DFT results

compound  symmetry  system  theory  n-type Seebeck coefficient S (n = 10²¹ cm⁻³, T = 600 K, τ⁻¹ ∝ DOS) [μV/K]  thermopower at 600 K for hole doping of 10²¹ cm⁻³ in the DOS scattering model [μV/K]
PdBr2 (palladium(II) bromide)  #15  temperature: 600, doping: 21  scattering in proportion to the density of states in r2SCAN with spin-orbit coupling  -43  51
Chevrel-phase Li2Mo3S4  -  temperature: 600, bands: hse06, doping: 21  Boltzmann transport with scattering in proportion to the density of states (r2SCAN's bands fitted to HSE06's, with spin-orbit coupling)  -127  192